Computed values

We ran r2SCAN with HSE06 band edges on Nb on the Zn site (Nb_Zn) in MgZn3Se4 in P-43m, #215 (ordered phase of the alloy) (remark: such peaks were too low in GaN) and found that its PL band maximum ħω_max for radiative capture of a CBM electron in charge state +2 is 1.63 eV. We ran r2SCAN-D4/SMD//B3LYP-D4 on Si–N bond scission by N(CH3)4⁺/OH⁻ in water for the Si(NH2)2F-N(SiH3)2 cluster model of silicon nitride (microsolvated by 3 additional H2O, c(preassociated etchant) = 1 mol/L, associative path) (remark: this method missed its lab check; the change with temperature is unreliable; ωB97M-V's Si-N barriers are far below those from measured etch rates) and found that its log10 k (Eyring, per bond, k in s⁻¹, 80 °C, 1 M preassociated etchant) is 5.0. We ran ωB97X-D3(BJ) on gaseous Ga(NH2)(NHtBu)2⁻ (doublet, anion of: amidobis(tert-butylamido)gallium) (remark: the ion is at best metastable) and found that its charge on the Ga atom from Hirshfeld population analysis (HPA) is 0.17 e, its Hirshfeld fragment charge of the amide (NH2) ligand is -0.32 e, its least positive Hirshfeld charge on one tert-butylamido ligand is -0.44 e, its most positive Hirshfeld charge on one tert-butylamido ligand is -0.41 e, its Ga Hirshfeld spin population is 0.65 and its sum of Hirshfeld atomic spin populations over the amido ligand is 0.11. We ran ωB97M-V/SMD//B3LYP-D4 on the aqueous cleavage of the Ge-Ge bond of GeH(GeH3)2-GeH3 (a cluster model of germanium) by F⁻ with NH4⁺ (3 further explicit waters, etchant at 1 mol/L, its parts already together, direct path with no adduct) (remark: this method missed its lab check) and found that its electronic complexation energy (reactant complex minus separated reactants) is -34.1 kJ mol⁻¹, its ΔE_elec of the intermediate (bond ruptured, new substituent on the central atom) relative to infinitely separated reactants is 91.1 kJ mol⁻¹, its TS2 electronic energy relative to separated reactants (Ge-O bond forming, H transfer) is 117.4 kJ mol⁻¹ and its E_el(product complex) − E_el(separated reactants) is 19.3 kJ mol⁻¹. We ran r2SCAN+rVV10 on the band of the Si-N stretch of NH2 bonded to Si (mixed with the motion of the slab's own bonds; the higher in wavenumber of 2 such; 2 modes per cell) at the reacting site after the step N-HfCl(NH2)2* + NH3 → N-Hf(NH2)3* + HCl (earlier: HfCl4 binds at N-H and loses Cl as HCl, then NH3 replaces the grafted group's Cl with NH2, releasing HCl (twice)) on β-Si3N4(0001) with 6.0 NH2 and 6.0 NH per nm² (1.5 nm² cell) (remark: the product may have lower forms) and found that its mean bond length ⟨r⟩ of the stretching bonds is 1.719 Å and its longitudinal Cartesian force constant between the bonded atoms is 20.7 eV/Å². We ran PBEsol on HSE06 geometries on Ru on the Ti site (Ru_Ti) in tetragonal SrTiO3 (charge 0, spin 1, about C1 symmetry, nucleus: O with 1 Ti at 1.92 Å, 1 Ru at 1.99 Å and 2 Sr at 2.66 Å, 1.99 Å from the atom with the most spin) (remark: some of the distortion may be the host's own) and found that its a_iso(¹⁷O) is -0.03 MHz, its anisotropic ¹⁷O hyperfine coupling constant b (A∥ = a + 2b) is -3.42 MHz, its ¹⁷O C_Q is -3.69 MHz and its ∫(ρ↑ − ρ↓) dV over the atom's Voronoi cell is 0.048 electrons. We ran HSE06 on a Cd substitutional (Cd_C) in diamond (C) (charge -1, spin 1/2, about C3v symmetry, nucleus: C with 3 C at 1.49 Å and 1 Cd at 1.94 Å, with the most spin) and found that its A(¹³C) principal value (smallest in magnitude) is 15.7 MHz, its intermediate-magnitude principal value of the ¹³C hyperfine tensor is 15.7 MHz, its principal ¹³C hyperfine coupling constant of largest magnitude is 184 MHz and its part of the ¹³C hyperfine constant a_iso due to core-electron spin polarization is -67.9 MHz. We ran LAK on r2SCAN geometries on an O atom (bonded to 2 In and 2 Ga; to 1 In and 2 Ga without the defect; 3.08 Å from the defect) at an O vacancy holding one H (charge +1; as H on metal; the missing O was bonded to 2 Ga and 1 Zn; nearest metals Ga at 1.7 Å, Zn at 2.2 Å, Ga at 2.2 Å, Zn at 2.8 Å and Ga at 3.2 Å) in amorphous InGaZnO_x (In/Ga/Zn molar ratio 2/3/1) (remark: such values missed their lab check; a learned potential made the glass; includes a lasting rearrangement of the glass) and found that its ¹⁷O QCC (C_Q) is -2.50 MHz. When a loss peak (mostly the N-H stretch of hydrogen-bonded NH bonded to C and Si) in the infrared difference spectrum (after less before, reacting groups only, field normal to the surface, 20 cm-1 line width) of the step O-H* + O-SiH2(NHtBu)* → (O)2SiH2* + tBuNH2 (earlier: SiH2(NHtBu)2 binds at O-H and loses NHtBu as tBuNH2) on amorphous InGaZnO4 with 6.9 OH per nm² (1.2 nm² cell) is calculated with r2SCAN+rVV10 (remark: such values missed their lab check in r2SCAN+rVV10; one small patch, and a learned potential made the glass; the product may have lower forms), the harmonic frequency ω is 3323 cm⁻¹. We ran r2SCAN on Mn migration by the vacancy mechanism in OsAl in Pm-3m (on Os's site, paired with a vacancy of Os) (remark: not checked against measurements) and found that its solute–vacancy binding energy (positive = attractive) is 0.09 eV. We ran RPBE on rescaled r2SCAN geometries on the Cu-Ti pair (Cu on Al's site and Ti on Al's site) in Al in Fm-3m (108-site supercell) (remark: not checked against measurements; may not be converged with the k-mesh; only an order of magnitude, with no vibrational entropy) and found that its equilibrium log₁₀[c_pair/(c_1 c_2)] in dilute solution at 100 °C (c_1 and c_2 for unpaired atoms, all concentrations per host atom) is 1.8 and its equilibrium log₁₀[c_pair/(c_1 c_2)] in dilute solution at 400 °C (c_1 and c_2 for unpaired atoms, all concentrations per host atom) is 1.7. When a N–Hf defect pair (N_O–Hf_La) in hexagonal La2O3 in P-3m1, #164 (charge +1, spin 1/2, on the O site with 6 La at a mean 2.73 Å, about C1 symmetry, nucleus: La with 7 O at 2.35 to 2.85 Å, 4.83 Å from the atom with the most spin) is calculated with PBEsol on HSE06 geometries (remark: this charge is never the stable one; the isotropic part lacks core polarization), the A_iso(¹³⁹La) is 12.1 MHz and the anisotropic ¹³⁹La hyperfine coupling constant b (A∥ = a + 2b) is 2.80 MHz. When the band of the Ir-O stretch of O bonded to Ir and Mo (2 modes per cell) at the reacting site after the step MoO2Cl2 → MoO2Cl* + Cl* on clean Ir(111) surface (slab model with a cell area of 1.0 nm²) is calculated with rev-vdW-DF2 (remark: not checked against measurements; the product may have lower forms), the I_IR per cell (E ⊥ surface) is 2.3 km/mol. When the band of the N-H stretch of NH bonded to N and Ru (one mode per cell) at the reacting site after the step O-Ru(EtCp)* + N2H4 → O-Ru(NHNH2)* + EtCpH (earlier: Ru(EtCp)(dmpd) binds at O-H and loses dmpd as Hdmpd; dmpd = 2,4-dimethylpentadienyl) on (101) surface of α-cristobalite SiO2 with 4.9 Q³ silanols/nm² (slab model with a cell area of 1.6 nm²) is calculated with PBEsol (remark: such values missed their lab check in r2SCAN+rVV10; the product may have lower forms), the harmonic frequency ω is 3281 cm⁻¹. When the polar Pca2₁ phase of Hf0.5Zr0.5O2 with 12.5 cat.% Ti (Hf14Zr14Ti4O64 SQS (one configuration), (001) film strained biaxially by 0%, collective polarization reversal, anions crossing the cation planes, Pbcm-mediated) is calculated with r2SCAN+rVV10, the transition-state cell volume normalised by the number of cation sites is 32.27 Å3 and the calculated bandgap (at the transition state) is 3.43 eV. We ran r2SCAN on an O atom (bonded to 3 Ga and 1 Zn; to 3 Ga without the defect; 3.94 Å from the defect) at an O vacancy (charge +2; the missing O was bonded to 2 Ga and 1 Zn; nearest metals Ga at 2.1 Å, Ga at 2.5 Å, Zn at 2.6 Å, Ga at 2.9 Å and Ga at 3.3 Å) in amorphous Ga-Zn oxide (Ga:Zn = 5:1) (remark: not checked against measurements; a learned potential made the glass; includes a lasting rearrangement of the glass; without the cell's charged background, about 0.2 eV higher per unit of positive charge; with the core hole its sign may differ) and found that its initial-state contribution to the O 1s binding energy shift from the average over O atoms in the defect-free film is -0.95 eV and its initial-state O 1s core-level binding energy shift relative to the same atom in the defect-free structure is -0.32 eV.